1. B$_{14}$C$_{12}$N$_{13}$ (space group P$\bar{3}$): r²SCAN total magnetic moment per atom 0.00 μB per atom
2. CdBeTe$_2$ (space group Pna2$_1$): r²SCAN E$_f$ -0.49 eV per atom